RPBE//rev-vdW-DF2 gives the reaction Al(acac)I2* → AlI2* + acac* on Al-terminated θ-CuAl2(001) (acac: acetylacetonate) (remark: DFT didn't follow the whole path) an energy of the transition state relative to the gas-phase reactant of 0.58 eV. PBE0-D3(BJ)/SMD//B3LYP-D4 with 12 explicit outer waters gives the aqueous equilibrium [MoO2(OH)2(H2O)] + C2H2O4 ⇌ [MoO2(C2O4)(H2O)2] + H2O (ligand, in any protonation state: oxalate) (remark: not checked against measurements, and ωB97M-V/SMD's mean absolute error on binding constants is 1.8 log units) a log10 of the equilibrium constant at 25 °C of 4.8. r2SCAN on r2SCAN+rVV10 geometries predicts that a surface O atom (bonded to Al, and to Ta of the adsorbate; level with the adsorbate-free surface's top heavy atom) beside intact adsorbed TaCl5 on amorphous Al2O3 with 7.2 OH groups/nm² (surface concentration Γ = 0.90 nm⁻²) (remark: one small patch, and a learned potential made the glass; the surface is metastable, as it has a lower form; a bond of the surface opens) has a Bader charge of O (ground state) of -1.27 e and a Bader charge of O (with the core hole, counting its charge) of -0.78 e. PBE0-D3(BJ)/SMD//B3LYP-D4 predicts that the aqueous cleavage of the Si-N bond of Si(NH2)(OH)2-NHSiH3 (a cluster model of silicon nitride) by water (3 further explicit waters, in pure water, associative path) (remark: this method missed its lab check) has a Gibbs energy of the product complex relative to the separated reactants (25 °C) of -30.6 kJ/mol. ωB97X-D3(BJ) predicts that an intermediate of the gas-phase ligand exchange Ir(acac)(CO)2 + Si2H6 → IrH(CO)2 + CH3C(O)CHC(CH3)OSiH2SiH3 (singlet, whose only reacting bonds are the old Ir-O and the new Ir-H; acac: acetylacetonate) has an entropy at 298 K and 1 bar relative to the separated reactants of -155.3 J/(mol K), a Ir-Si distance (additional bond between the two reactants) of 2.36 Å, a Ir-Si Mayer bond order (additional bond between the two reactants) of 0.89 and a total Hirshfeld charge on the first reactant's atoms of 0.19 e. PBEsol gives antipolar orthorhombic (Pbca) ZrO2 with Ge on 6.25% of the cation sites, with the dopants filling adjacent cation planes in turn, normal to the polar phase's c axis (stress-free, Zr30Ge2O64 cell) (remark: not checked against measurements) an energy relative to the polar Pca21 phase of 19.9 meV per formula unit. HSE06 gives B at the Ga position next to a native N interstitial in wurtzite gallium mononitride (No. 186) (most stable geometry for each charge state) (remark: not checked against measurements) a transition level above the valence band top at a hydrostatic volume change of -1.5% (0/-1) of 2.489 eV, a transition level above the valence band top at a hydrostatic volume change of +1.5% (0/-1) of 2.467 eV, a transition level above the valence band top at -2% biaxial strain in the (001) plane (0/-1) of 2.446 eV, a transition level above the valence band top at +2% biaxial strain in the (001) plane (0/-1) of 2.342 eV, a transition level above the valence band top at -1% strain under uniaxial stress along [100] in the most favourable orientation (0/-1) of 2.426 eV and a transition level above the valence band top at +1% strain under uniaxial stress along [100] in the most favourable orientation (0/-1) of 2.437 eV. r2SCAN+rVV10 predicts that the reaction Si-O + H2O → Si-OH + H-O of one molecule with one Si-O bond in a-SiOC (9 at.% C, H-free, Si42C10O64 supercell) (one scissile bond of 1.67 Å selected for a low-lying transition state, with 4 O around the target Si and 2 Si around the leaving O, whose other bond is at 133° to it) (remark: barely checked against measurements; the glass is a bond-switching model; other bonds change too; probably about 0.2 eV too low, to judge by coupled cluster on molecules; includes the molecule's move from another atom, where it may react more easily) has an activation barrier (from the molecule's lowest state beside the bond) of 0.69 eV. r2SCAN predicts that Mo (molybdenum) (No. 229) (uniaxial tension along [111] superimposed on a constant hydrostatic tensile stress of 2 GPa, other stress components relaxed, stress and strain relative to the hydrostatic state) (remark: past the first instability in r2SCAN) has a lowest phonon frequency (over a small supercell's wavevectors without the translations, negative if imaginary, at 22.5% tensile strain) of -0.92 THz. CCSD(T)//ωB97X-D3(BJ) predicts that gaseous ScH2(OH) (name: dihydrido(hydroxo)scandium) (remark: not checked against measurements) has a vertical ionization energy of 9.72 eV, an adiabatic ionization energy (the cation is rearranged) of 7.42 eV, a vertical electron affinity of 0.26 eV, an adiabatic electron affinity of 0.55 eV and an anion vertical detachment energy of 0.83 eV. PBEsol (partly with r2SCAN force constants) + T-matrix and Boltzmann transport predicts that Ta at the Al position in zinc-blende aluminum monophosphide (No. 216) (1×10^20 uncharged defects per cm³, each with 2 unpaired electrons) (remark: the same calculation in r2SCAN missed its lab check; leaves out scattering by the defect's spin or reorientation) has a mean phonon-defect scattering rate from the mass change alone (1 THz) of 2.1 ns⁻¹, a mean phonon-defect scattering rate from the mass change alone (1.5 THz) of 29 ns⁻¹, a mean phonon-defect scattering rate from the mass change alone (2 THz) of 430 ns⁻¹, a mean phonon-defect scattering rate from the mass change alone (3 THz) of 70 ns⁻¹, a mean phonon-defect scattering rate from the mass change alone (4 THz) of 48 ns⁻¹ and a mean phonon-defect scattering rate from the mass change alone (6 THz) of 46 ns⁻¹. ωB97M-V/SMD//B3LYP-D4 with no outer waters gives aqueous [Mg(C2H4NO2)(H2O)4]⁺ (octahedral, singlet, ligand bound by 1 amine N and 1 carboxyl O; ligand, in any protonation state: glycinate) a Wiberg bond order from Mg to the ligand's carboxyl O of 0.11, a Wiberg bond order from Mg to the ligand's amine N of 0.10 and a Wiberg bond order from Mg to water of 0.09.